Calculated properties

Task: estimate the DFT-HSE06 result for the V_Al defect in wurtzite aluminium nitride (net spin 2 μB at charge +1 and 3 μB at charge 0) (remark: may be a broken-symmetry spin state; such values missed their lab check).
Answer: ΔE_rel at q = +1, initial geometry q = 0 0.45 eV, Huang–Rhys factor in charge state +1, starting from the geometry of charge state 0 6.7, ħΩ (charge +1, +1/0 configuration coordinate) 51 meV, ΔE_rel at q = 0, initial geometry q = +1 0.45 eV, Huang–Rhys factor in charge state 0, starting from the geometry of charge state +1 6.6 and ħΩ (charge 0, +1/0 configuration coordinate) 51 meV

Task: estimate the DFT-r2SCAN result for the jump of one matrix aluminum atom into an adjacent vacant aluminum site in Al3Ni [Pnma] (2.73 Å jump with fractional vector 0.16, 0.11, 0.5, from the 8d Al site to an equivalent one) (remark: not checked against measurements).
Answer: saddle-point energy relative to the initial state 0.37 eV

Task: estimate the DFT-HSE06 result for the Al_Ga–F_i center in InGaZnO4 (indium gallium zinc oxide) [P2/m] (Ga and Zn ordered in rows, charge +2, spin 3/2, about C1 symmetry, nucleus: O with 1 Ga at 1.85 Å and 1 Al at 1.96 Å, with the most spin).
Answer: ¹⁷O principal hyperfine coupling constant (smallest in magnitude) 21.3 MHz, ¹⁷O A-tensor eigenvalue of intermediate magnitude 21.4 MHz, ¹⁷O HFC principal value Aii (greatest in magnitude) -92.4 MHz and core-polarisation term of the isotropic ¹⁷O HFCC 32.4 MHz

Task: estimate the DFT (LDA) result for Sc-doped wurtzite AlN with Sc on 27.1% of cation sites ((0001) film at 0% biaxial strain, one quasi-random Al35Sc13N48 cell) (remark: not checked against measurements).
Answer: unit-cell edge length a 3.211 Å and c-axis lattice parameter 4.947 Å

Task: estimate the r2SCAN+rVV10 result for O-deficient, Mg-doped monoclinic ZrO2 (P21/c), 6.25% of cation sites holding Mg and 3.12% of O sites empty for charge neutrality (stress-free, one quasi-random Zr30Mg2O62 cell).
Answer: mean Z* of Mg 2.25 e, mean Z* of Zr 5.22 e and mean Z* of O -2.60 e

Q: What does DFT-r2SCAN give for the O_C–O_i center in 4H-carborundum (4H polytype, charge 0, C1 but nearly Cs symmetry, local vibrational mode: the highest of 3, an asymmetric Si-O-Si stretch)?
A: The ¹⁶O → ¹⁸O isotope shift of the harmonic frequency (both defect O atoms substituted) is -47.9 1/cm.

Q: What does LAK on r2SCAN geometries give for O-doped GaAs (F-43m, 3.4×10²⁰ cm⁻³, 1.56% of As sites substituted) (periodic array of neutral dopants, at the undoped r2SCAN lattice, no spin-orbit coupling) (remark: not checked against measurements; one dopant per cell can't show mixed charge states)?
A: The number of free carriers per dopant atom in the host bands is 0.00.

Task: estimate the DD-PBE0 on r2SCAN+rVV10 geometries result for a (110) superlattice of rock-salt MgO and BeO (3 and 1 cation planes in turn, stress-free, space group Pm) (remark: not checked against measurements).
Answer: calculated VBM–CBM gap 8.07 eV